Computed values

[HSE06 + one-dimensional multiphonon theory] monoclinic indium gallium zinc oxide [P2/m], Mg replacing Zn paired with a Zn vacancy, with its cations ordered, net spin 1 μB at charge -1 and 0 μB at charge -2 (remark: one charge is never the lowest (negative U); the carrier changes its orbital on the way; from an extrapolated curve; near or past the s-wave limit, so it only shows fast capture; such values missed their lab check badly, and real capture can be far faster): hole trapping cross-section at 300 K, direct multiphonon mechanism, trap charge -2 before capture = 7.4e-13 cm², hole trapping cross-section at 150 K, direct multiphonon mechanism, trap charge -2 before capture = 1.5e-12 cm², hole trapping cross-section at 450 K, direct multiphonon mechanism, trap charge -2 before capture = 4.8e-13 cm², hole capture coefficient C_p at 300 K by direct multiphonon capture, initial charge state -2 = 6e-06 cm³/s, E_a(σ_p) near 300 K, q = -2 before capture = -0.03 eV
[HSE06] Si vacancy with 3 added H atoms near the HfSiO4/Si(001) interface, 3.1 Å into the Si from interface 1, the upper (001) face of Si against HfSiO4 (remark: one site in one model; includes a wider rearrangement of the stack; the defect moves or rebonds away from this site; not checked against measurements): binding energy (positive if bound) relative to 3 separate atoms of interstitial H 7.9 Å into the Si (Fermi level at the VBM of Si) = 3.53 eV, binding energy (positive if bound) relative to 3 separate atoms of interstitial H 7.9 Å into the Si (Fermi level at mid-gap of Si) = 4.96 eV, binding energy (positive if bound) relative to 3 separate atoms of interstitial H 7.9 Å into the Si (Fermi level at the CBM of Si) = 4.73 eV